## first intermediate in the aqueous cleavage of the Si-O bond of Si(CF3)(OH)2-OSiH3 (a cluster model of a low-k film or a silane's monolayer) by HF, 3 further explicit waters, etchant at 1 mol/L, associative path; at this point: adduct
B3LYP-D4/C-PCM results
interatomic distance r(Si-O) for the bond to the departing group: 1.658 angstrom
length of the new Si-F bond: 1.741 angstrom
angle between the newly formed bond and the leaving-group bond: 91 degrees

## clean (111) surface of iridium, band of the rock of CH3 bonded to C (mixed with the wag of CH2 bonded to C and Ir; the 2nd highest in wavenumber of 3 such; 2 modes per cell) at the reacting site after the step ZnEt* → Zn* + Et* (earlier: ZnEt2 dissociates at its bond to Et), 1.0 nm² cell
rev-vdW-DF2 results
remark: such values missed their lab check in r2SCAN+rVV10; the product may have lower forms
harmonic vibrational frequency (intensity-weighted average): 925 cm-1

## Ti(OiPr)4 adsorbed on bare rutile TiO2(110), coverage 0.65 per nm², intact
ωB97M-V//r2SCAN+rVV10 results
remark: not checked against measurements; depends on the slab's thickness; at best metastable, as a reacted form is lower in r2SCAN+rVV10
adsorption energy E_ads (negative = exothermic): -2.83 eV

## amorphous mixed oxide of indium, gallium and zinc in the atomic proportions 2:1:3, Zn atom (bonded to 4 O; to 5 O without the defect; 3.57 Å from the defect) at an O vacancy (charge 0; the missing O was bonded to 3 In and 1 Zn; nearest metals Zn at 1.9 Å, In at 1.9 Å, In at 2.1 Å, In at 2.3 Å and Ga at 3.3 Å)
DFT (r2SCAN) results
remark: not checked against measurements; a learned potential made the glass; with the core hole its sign may differ
Zn 1s BE shift (initial state only) vs. mean Zn BE of the defect-free film: -0.18 eV
Zn 1s binding energy shift in the initial-state approximation, relative to the same atom without the defect: 0.05 eV

## amorphous In-Zn oxide (In:Zn = 1:2), O atom (bonded to 4 Zn; 3.21 Å from the defect) at an O vacancy holding one H (charge +1; as H on metal; the missing O was bonded to 4 Zn; nearest metals Zn at 1.9 Å, Zn at 1.9 Å, Zn at 2.4 Å, Zn at 3.1 Å and Zn at 3.2 Å)
LAK on r2SCAN geometries results
remark: such values missed their lab check; a learned potential made the glass; the sign means little, as η is near 1
¹⁷O C_Q: -1.94 MHz

## amorphous Ga-Zn oxide (Ga:Zn = 5:1), O atom (bonded to 2 Ga and 1 Zn; 3.64 Å from the defect) at an O vacancy (charge +2; the missing O was bonded to 3 Ga; nearest metals Ga at 1.6 Å, Ga at 2.2 Å, Ga at 2.6 Å, Ga at 3.3 Å and Ga at 3.4 Å)
LAK on r2SCAN geometries results
remark: such values missed their lab check; a learned potential made the glass; includes a lasting rearrangement of the glass
¹⁷O C_Q: 4.73 MHz

## polar orthorhombic (Pca21) HfO2 with Ca on 6.25% of the cation sites and Nb on 12.5% of the cation sites, stress-free, one quasi-random Hf26Nb4Ca2O64 cell, uniform polarization reversal through the tetragonal structure
HSE06 on r2SCAN+rVV10 geometries results
remark: not checked against measurements; the tetragonal structure is distorted
energy barrier to polarisation reversal, ΔEb: 52.8 meV per formula unit

## clean (111) surface of rhodium, band of the antisymmetric deformation of CH3 bonded to Al and Rh (mixed with the antisymmetric deformation of CH3 bonded to Al; the higher in wavenumber of 2 such; one mode per cell) at the reacting site before the step Cl* + AlMe2* → AlMe2Cl (earlier: AlMe2Cl monomer dissociates at its bond to Cl), 1.0 nm² cell
r2SCAN+rVV10 results
remark: such values missed their lab check in r2SCAN+rVV10
harmonic vibrational frequency: 1442 cm-1
harmonic band position after H → D exchange: 1041 cm-1